Computed values

La3Cu3Bi4 [I-43d] by HSEsol => magnetic moment 0.00 μB per atom
YFe8In4 [I4/mmm] by r2SCAN => magnetic moment 1.64 μB per atom